Simulation summary

Mn3Rh5 [Amm2, no. 38] by r²SCAN => number of electrons in occupied 3d states per Mn atom 5.5, centroid of the occupied Mn 3d PDOS (EF = 0) -3.06 eV, number of electrons in occupied 4d states per Rh atom 8.3, centroid of the occupied Rh 4d PDOS (EF = 0) -2.85 eV
Ti6Ir7Al16 [Fm-3m] by r²SCAN => number of electrons in occupied 3d states per Ti atom 2.9, centroid of the occupied Ti 3d PDOS (EF = 0) -1.19 eV, number of electrons in occupied 5d states per Ir atom 8.2, centroid of the occupied Ir 5d PDOS (EF = 0) -3.33 eV, number of electrons in occupied 3p states per Al atom 2.2, centroid of the occupied Al 3p PDOS (EF = 0) -3.82 eV